Simulation summary

| Compound | Space group | Case | Functional | Remark | Formation enthalpy [eV] |
|---|---|---|---|---|---|
| LiNb3O8 | P1 | neutral O vacancy (site 4 of 8), 36-atom cell, from the pure elements | DFT-HSE06 | doubtful: it includes the strain energy of another functional's geometry | 5.13 |
| Cs₂K₂ZnSb₂ | R3̄m | neutral Zn vacancy defect, relative to the pure elements, supercell of 28 atoms | r²SCAN+D4 | - | 1.18 |
| Sc3Pd12Sb | P4/mmm | neutral Pd vacancy (site 2 of 5), 32-atom cell, from the pure elements | PET-MAD-S 1.6 (machine-learned potential) | - | 1.08 |
| Ge₇Si | Pm | neutral Ge vacancy defect (site 4 of 14), Si-rich case, periodic cell with 32 atoms | DFT-HSE06 | doubtful: it includes the strain energy of another functional's geometry | 3.04 |
| PrZnSbO | P4/nmm | neutral O vacancy, 32-atom cell, from the pure elements | SevenNet-l3i5+D3(BJ) (machine-learned potential) | - | 5.05 |
| HgZn2SeTe2 | P1 | neutral Te vacancy (site 1 of 4), 24-atom cell, from the pure elements | DFT-r2SCAN | - | 1.73 |
| HgZnTe₂ | Pna2₁ | neutral Hg vacancy defect, relative to the pure elements, supercell of 32 atoms | DFT (LDA) | doubtful: it includes the strain energy of another functional's geometry | 2.07 |
| Cd₂Zn₅Te₇ | R3m | neutral Te vacancy defect (site 2 of 7), relative to the pure elements, supercell of 42 atoms | DFT-PBEsol | - | 3.01 |